Computed values

DD-r2SCANH gives HfOSe (P4/nmm, No. 129) (under biaxial strain of -2.25% in the (110) plane) a calculated electronic band gap of 1.6 eV.
hybrid DFT (HSE06) predicts that K$_2$SrZn$_2$Se$_3$S (P1, No. 1) has a calculated electronic band gap of 2.6 eV.
DFT (PBEsol) predicts that MgCdRh$_8$Zn$_4$Si$_2$ (I4/mmm, No. 139) ([001], [100] shear strain component = +1.5%) has a calculated electronic band gap of 0.0 eV.
DFT (PBEsol) predicts that TaNbAu$_8$Ag$_2$ (P4/mmm, No. 123) has a calculated electronic band gap of 0.0 eV.
HISS gives WCo$_4$NiSi$_9$ (R3m, No. 160) (uniaxially strained by -1.2% along [1-100]) a calculated electronic band gap of 0.0 eV.
HSEsol gives Pb$_2$ScTaO$_6$ (Pmm2, No. 25) a calculated electronic band gap of 3.4 eV.
MS-B86bl gives Ta2Pd4Au3 (C2/m) a calculated electronic band gap of 0.0 eV.
HSE06+D3(BJ) gives C6H2B2Cl2Se4 (P-1) (-1% biaxial strain in the (001) plane) a calculated electronic band gap of 3.8 eV.
LDA+SOC predicts that VMo$_2$ (I4/mmm, No. 139) has a calculated electronic band gap of 0.0 eV.
hybrid DFT (HSE06) predicts that Nb$_2$IrAl$_3$ (P6$_3$/mmc, No. 194) has a calculated electronic band gap of 0.0 eV.
hybrid DFT (HSE06) predicts that HfMn$_2$Ni$_9$ (P4/mmm, No. 123) has a calculated electronic band gap of 0.0 eV.
hybrid DFT (HSE06) gives YZrPt$_2$ (P4/mmm, No. 123) a calculated electronic band gap of 0.0 eV.